[GW (G0W0 from HSE06)] HfSn2SiO6 [R3], neutral Hf_Si, supercell of 40 atoms: calculated largest spacing between adjacent energy levels near the Fermi level = 3.726 eV, calculated HOMO-LUMO gap = 3.726 eV
[PBEsol] AuSn4Sb2 [C2/m], (110) surface, 7.9 Å film: calculated energy band gap = 0.00 eV